Computed values

With HSE, we obtain for substitutional Fe on the Ga site near the a-SiO2/a-InGaZnO4 interface, model 2 (4.1 Å into the amorphous InGaZnO4 from interface 1) (remark: one site in one model; the glass itself may hold the carrier; includes a wider rearrangement of the stack; an unsure charge correction) a (+2/+1) charge transition level above the VBM of amorphous InGaZnO4 of 0.61 eV and a (+1/0) charge transition level above the VBM of amorphous InGaZnO4 of 0.93 eV. With optB88-vdW//rev-vdW-DF2, we obtain for CH2OH adsorbed on (321)-oriented Mo precovered with ethylbenzene at 1.2 × 10¹⁴ molecules/cm² (1.67 nm² cell, PhEt: ethylbenzene) (remark: the same calculation in rev-vdW-DF2 missed its lab check on clean surfaces) a reaction energy to form it from the gases CH4, H2O and H2 of 0.35 eV. With optB88-vdW//rev-vdW-DF2, we obtain for the reaction Ru(dmbd)(CO)3* + O* → Ru(CH3C(CH)C(CH2)CH3)(CO)3* + OH* on Ru(10-15) precovered with 5.9 O per nm² (1.69 nm² cell, dmbd: 2,3-dimethylbutadiene) (remark: the same calculation in rev-vdW-DF2 missed its lab check on clean surfaces' barriers; the layer rearranges into a higher form than its reference, and a lower one may exist; the search may have missed a lower arrangement of the layer; only an estimate, as no saddle converged) an activation barrier with respect to the separately adsorbed reactants of 1.98 eV. Calculations on the exchange reaction SnH(CH3)3(g) + BH3(g) → SnH2(CH3)2(g) + BH2CH3(g) with ωB97M-V//ωB97X-D3(BJ) (remark: not checked against measurements) yield a ΔH‡ (298 K, singlet path, vs. separated reactants) of 22.1 kJ/mol. With ωB97M-V/SMD//B3LYP-D4, we obtain for the intermediate in the aqueous oxidation of the Si-Sn bond of SiH3-SnH3 (a cluster model of SiGeSn) by peracetic acid (3 further explicit waters, etchant at 1 mol/L, multistep oxidation; at this point: adduct) a Wiberg bond order (WBO) of the silicon–tin bond to the leaving group of 0.42, a central Si atomic charge (IAO) of 0.82 e, a partial charge on the leaving tin from intrinsic atomic orbital analysis of 0.00 e and a Si-O Wiberg bond order (new bond) of 0.51. Calculations on Sn(NMe2)4 adsorbed on bare Al(111) (coverage 0.91 per nm², intact) with r²SCAN+rVV10 (remark: this method missed its lab check; partly dissociated, with a bond stretched by over 18%; at best metastable, as a reacted form is lower in r2SCAN+rVV10) yield an Ead (negative values indicate attraction to the surface) of -2.83 eV. Calculations on α-quartz SiO2(10-10) with 7.6 vicinal silanols per nm², after replacing 0.8 OH per nm² by Cl (1.31 nm² cell) with r²SCAN+rVV10 yield a number of severed backbonds in the slab cell of 0. With PBEsol on HSE06 geometries, we obtain for the W_Hf–Al_Zr center in ordered Hf0.5Zr0.5O2 (Pc) (polar orthorhombic phase, Hf and Zr in alternate (001) planes, charge +2, spin 1/2, about C1 symmetry) a sum of Al atomic spin populations of -0.01 electrons, a sum of Hf atomic spin populations of -0.01 electrons, a sum of O atomic spin populations of 1.02 electrons, a sum of W atomic spin populations of 0.00 electrons and a sum of Zr atomic spin populations of 0.00 electrons. With r²SCAN, we obtain for Ag impurity in tantalum nitride (TaN) (P-62m) (rich limits set by the pure elements or spontaneous vacancies, ignoring other compounds) (remark: not checked against measurements; may not be converged with the cell's size; this route is in doubt) an equilibrium interstitial diffusion activation energy Q in the Ta-rich limit, measured from its lowest-energy site of 8.63 eV and an equilibrium interstitial diffusion activation energy Q in the N-rich limit, measured from its lowest-energy site of 11.33 eV. Calculations on Ba on B's site in zinc-blende BP (F-43m) with r²SCAN with HSE06 band edges (remark: a further charge may be stable; this method missed its lab check) yield a highest stable charge q of 1 e and a lowest stable charge state of -1 e. With LAK on r²SCAN geometries, we obtain for an O atom (bonded to 2 In and 1 Ga; 1.97 Å from the defect) at interstitial H (charge +1; as a hydroxyl; nearest metals In at 2.4 Å, In at 2.4 Å, Ga at 2.4 Å, Zn at 2.6 Å and Zn at 3.2 Å) in amorphous In-Ga-Zn-O (In:Ga:Zn = 3:1:2) (remark: such values missed their lab check; a learned potential made the glass) a C_Q(¹⁷O) of 4.15 MHz. With RPBE//rev-vdW-DF2, we obtain for Al(CH3CH(CH2)CH3)(N(CH3)2) adsorbed on Al-terminated D023-ZrAl3(110) (remark: the same calculation in rev-vdW-DF2 missed its lab check) a formation energy (reference phases: Al(s), CH4(g), NH3(g), H2(g)) of 4.46 eV.